DFT results

Calculations on a Sn dopant on an In site (SnIn) in Ni6In2N [Fm-3m, no. 225] (substitution level 1/8) with HSE06 yield a substitution energy of -0.07 eV.
Calculations on a Hg dopant on a Ga site (HgGa) in TiCoPdGa [F-43m, no. 216] (substitution level 1/8) with rVV10 (remark: doubtful: it includes the strain energy of another functional's geometry) yield a substitution energy of 1.39 eV.
With MS0, we obtain for an Ag dopant on a Pt site (AgPt) (next to 1 Au, 10 Pt and 1 Sn) in Pt4AuSn [P21/m, no. 11] (substitution level 1/16) (remark: doubtful: it includes the strain energy of another functional's geometry) a substitution energy of 0.04 eV.
With r2SCAN+D3(BJ), we obtain for a Sb dopant on a S site (SbS) (site 1 of 2) in KIrS2 [R3m, no. 160] (substitution level 1/14) a substitution energy of 2.57 eV.
Calculations on a Cl dopant on a Fe site (ClFe) (4-fold site) in magnetite (iron(II,III) oxide) (substitution level 1/12) with HSE06 (remark: doubtful: it includes the strain energy of another functional's geometry) yield a substitution energy of 4.55 eV.
Calculations on Y substituting for Ba in BaCaO2 [Pnma] (1 in 8) with PBEsol yield a substitution energy of 0.33 eV.
Calculations on Zn substituting for Cd in Rb2MgCdF6 [P4/mmm] (1 in 4) with MACE-MPA-0 (machine-learned potential) yield a substitution energy of -0.46 eV.
With OFR2, we obtain for a Te dopant on a Se site (TeSe) in YScSe2 [R-3m, no. 166] (substitution level 1/14) (remark: doubtful: it includes the strain energy of another functional's geometry) a substitution energy of 1.10 eV.
Calculations on a Sn dopant on an In site (SnIn) (9-fold site) in La3NiIn5 [P31m, no. 157] (substitution level 1/15) with PBEsol yield a substitution energy of -0.54 eV.
Calculations on a Ge dopant on an In site (GeIn) (site 4 of 4) in In4Au3SnBi [P3m1, no. 156] (substitution level 1/16) with r2SCAN+SOC (remark: doubtful: it includes the strain energy of another functional's geometry) yield a substitution energy of 0.78 eV.
With HSE06, we obtain for a vanadium dopant on a Mo site in MoNi5 [P-62m, no. 189] (substitution level 1/6) a substitution energy of -0.64 eV.
Calculations on a Br dopant on a S site (BrS) (next to 4 Ba and 2 La) in Ba5La3S8 [R-3m, no. 166] (substitution level 1/16) with r2SCAN+D3(BJ)-ATM yield a substitution energy of 1.23 eV.